First-principles data

crystal, system, theory, remark, result
the reaction NbCp(CO)4* → NbCp(CO)3* + CO* on Si-terminated NbSi2(10-12), -, harmonic transition-state theory on r2SCAN+rVV10//rev-vdW-DF2, the same calculation in rev-vdW-DF2 missed its lab check on barriers; the surface itself rearranges, "log10 of the reverse rate constant in s⁻¹ at 300 °C, per site at unit coverages -3.4"
"freestanding (001)-oriented ZrO2 thin film 6 cation layers thick, cut from the ferroelectric orthorhombic Pca2_1 phase", "polar axis c, 1×2 cell, with 2 × (OH⁻ added on the positive face and H⁺ added on the negative face), doped with 1 Al for Zr and 1 interstitial H per 53 Å² cell, dopants in the outermost cation layer at the polarization's negative face", r2SCAN on r2SCAN+rVV10 geometries, the same calculation in r2SCAN+rVV10 missed its lab check, "E_seg (referenced to the film center, negative if favorable) -1.335 eV per Al"